Calculated properties

Calculations on a single W adatom on the Cu(100) surface alloy with 25 at.% Ir in the outermost layer with r2SCAN+rVV10 (remark: this method missed its lab check on metal adatoms; a lower site may have been missed; probably depends on the cell's size; the added element's arrangement is assumed; one such structure, met by chance) yield an adsorption energy from the free atom, once it has entered or rearranged the surface of -7.154 eV.

Calculations on Al adatom (single) on Al(111), top layer Al_3Mn in composition with PBEsol (remark: the same calculation in r2SCAN+rVV10 missed its lab check on metal adatoms; the added element's arrangement is assumed; one such structure, met by chance) yield an adsorption energy from the free atom, once it has entered or rearranged the surface of -4.142 eV.

Calculations on a lone Hf adatom at a step of Ag(100) whose edge runs along a close-packed row with r2SCAN+rVV10 (remark: this method missed its lab check on metal adatoms; one such structure, met by chance) yield an adsorption energy from the free atom, once it has entered or rearranged the surface of -4.772 eV.